First-principles data

Within DFT-LDA, LaH2I (space group P-3m1) (remark: without LO-TO splitting) is found to have an ω_max(Γ) of 1071 cm⁻¹.

Zn2Be3SeTe4 (space group R3m) (uniaxial strain ∥ [11-20]: -2.25%) was studied in r²SCAN (remark: without LO-TO splitting), where its ω_max(Γ) equals 521 cm⁻¹.

Within mBEEF, GaAlPN (space group P-4m2) is found to have an atomic volume of 15.1 A^3/atom.

Ga5N2As2Sb (space group R3m) was studied in SevenNet-0 (machine-learned potential), where its lowest q = 0 optical phonon frequency ν_opt (minus sign if imaginary) equals 28.52 cm⁻¹.

BaCuZnSn (space group R3m) (on the lattice of BaCuZnAl) was studied in GGA-PBEsol (remark: without LO-TO splitting), where its ω_max(Γ) equals 235 cm⁻¹.

Within PET-OMat-S (machine-learned potential), LiGaS2 (space group I-42d) is found to have a ΔE_f of -1.04 eV atom⁻¹.

Within GGA-PBEsol, ordered BaGe1.5Si0.5 (space group P-6m2) is found to have a ΔE_f of -0.49 eV atom⁻¹.

Ta2SiGe (space group Amm2) was studied in LAK, where its ΔE_f equals -0.14 eV atom⁻¹.

Within OFR2, magnesium orthogermanate (space group I-42m) (remark: doubtful) is found to have a hole effective mass (harmonic mean over directions) of 4.642 m0.

Within HISS, Al4RhCu3 (space group Cmmm) is found to have a D(E) averaged from about 0.2 eV below to about 0.2 eV above E_F of 0.153 states/eV per atom.

Within DFT-LDA, ordered Si0.1Ge0.9 (space group I-4m2) (uniaxial strain ∥ [110]: -1.6%) is found to have a calculated minimum direct band gap of 0.351 eV.

Within GGA-PBEsol, Zr2CO (space group R-3m) (uniaxial strain ∥ [0001]: -0.5%) is found to have an electron-phonon resistivity at 300 K of 14.9 μΩ·cm.